Simulation summary

Task: estimate the rev-vdW-DF2 result for the reaction Ni(dmap)2* → Ni(dmap)* + dmap* on Al/Ni-terminated NiAl(110) precovered with 1.8 CH3CH(CH2)CH3 per nm² (1.64 nm² cell, dmap: 1-dimethylamino-2-propoxide) (remark: this method missed its lab check on clean surfaces' barriers; the path may rise further; any barrier to entering the layer is left out; only an estimate, as no saddle converged; DFT didn't follow the whole path).
Answer: energy of the transition state relative to the gas-phase reactant -1.86 eV

Task: estimate the RPBE//rev-vdW-DF2 result for the reaction Rh(hfac)(CO)2* → Rh(CO)2* + hfac* on Rh(211) precovered with 1.1 hfac per nm² (1.78 nm² cell, hfac: hexafluoroacetylacetonate) (remark: DFT didn't follow the whole path).
Answer: energy of the transition state relative to the gas-phase reactant 1.08 eV

Task: estimate the RPBE//rev-vdW-DF2 result for NH3* → NH2* + H* on Ir(211) at a MeCp precoverage of 1.6 nm⁻² (in-plane cell area 1.82 nm²) (remark: any barrier to entering the layer is left out).
Answer: energy of the transition state relative to the gas-phase reactant 0.33 eV

Task: estimate the optB88-vdW//rev-vdW-DF2 result for Al(CH3)2Cl* → Al(CH3)Cl* + CH3* on CH3-precovered (6.6 nm⁻²) Al/Co-terminated CoAl(110) (in-plane cell area 0.91 nm²) (remark: the same calculation in rev-vdW-DF2 missed its lab check on clean surfaces' barriers; the barrier may be too high, as the path starts above the reactants' lowest state; the saddle has no imaginary mode on a rigid slab).
Answer: energy of the transition state relative to the gas-phase reactant 0.50 eV and energy of the transition state less that on the clean surface, both relative to the gas 1.78 eV

Q: What does RPBE//rev-vdW-DF2 give for the elementary step SiH3OC(CH3)(CHC(CH3)(O))(ads) → SiH2OC(CH3)(CHC(CH3)(O))(ads) + H(ads) on NiSi(010) with Ni/Si termination, indexed with axes b < a < c (remark: the barrier may be too low, as DFT didn't follow the whole path)?
A: The energy of the transition state relative to the gas-phase reactant is -0.87 eV.

Task: estimate the RPBE//rev-vdW-DF2 result for the reaction MoCp(CO)2(NO)* → Mo(CO)2(NO)* + (Cp)* on Mo(110) precovered with 6.8 O per nm² (in-plane cell area 1.75 nm²) (remark: DFT didn't follow the whole path; the saddle is mainly another motion than the bond's breaking).
Answer: energy of the transition state relative to the gas-phase reactant 1.10 eV

Q: What does optB88-vdW//rev-vdW-DF2 give for the dissociation of Al(CH3)2Cl* into Al(CH3)2* and Cl* on the Al-terminated θ-CuAl2(001) surface precovered with 6.8 I atoms/nm² (in-plane cell area 1.46 nm²) (remark: the same calculation in rev-vdW-DF2 missed its lab check on clean surfaces' barriers; the saddle has no imaginary mode on a rigid slab; the surface itself rearranges; any barrier to entering the layer is left out)?
A: The energy of the transition state relative to the gas-phase reactant is 0.01 eV.

Task: estimate the RPBE//rev-vdW-DF2 result for the reaction Hf(CH3O)(MeCp)2(CH3)* → Hf(cyclo[C(CH2)CHCHCHCH])(CH3O)(MeCp)(CH3)* + H* on Si-terminated HfSi(210) (axes b < c < a).
Answer: energy of the transition state relative to the gas-phase reactant 1.59 eV